First-principles data

Task: estimate the PBE+D3(BJ) result for a two-dimensional crystal of Bi2SeTe2 (two monolayers stacked with a 180° twist, tellurium above tellurium).
Answer: computed E_gap 0.72 eV

Task: estimate the DFT (PBE) result for MnNi3Zn4 (space group P4/mmm, #123) (remark: doubtful: it includes the strain energy of another functional's geometry).
Answer: heat of formation -0.15 eV per atom